Compound  Symmetry  System  Method  Remark  Hole eff. mass (directional harmonic avg.) [m_e]
Li₂SrGeS₃Se  Cm  -  DFT-r2SCAN  -  0.809
BeCd₃S₄  I4̄2m  -  mTASK  -  0.504
BaAl₂Ga₂O₇  P6₃/m  at 4.5 GPa  DFT-PBEsol  -  2.157
LuAlH₆  R3̄m  at 4 GPa  DFT (LDA)  doubtful  0.355
S  P3221  at 1 GPa  rev-vdW-DF2  -  1.428
C₂H₁₄F₄O₅TeZr  P1̄  -  DFT (LDA)  doubtful  6.189
Na₂MgH₄  I4/mmm  -  AM05  doubtful  0.982
Sr₂CaNSb  Imma  -  DFT-HSE06  -  0.218
PbCd₂SeTe₂  P3m1  at 0.5 GPa  DFT (LDA)  -  0.272
ScGa₅B₂N₈  P3m1  on the lattice of ScAl5B2N8  DFT-r2SCAN  -  0.750
SnGeSeTe  R3m  -  DFT-r2SCAN  doubtful  0.186
PbSrBiSbO6  F-43m  -  DFT-r2SCAN  -  0.631
NaSrHgBi  F4̄3m  -3% biaxial strain in the (001) plane  DFT-r2SCAN  doubtful  0.174
ScInO3  P2/m  -  DFT-HSE06  doubtful  2.631
GeSiO₄  Fdd2  -  GLLB-SC  -  2.412
InGa5Te3Se3  Cm  +0.5% biaxial strain in the (001) plane  rev-vdW-DF2  -  0.285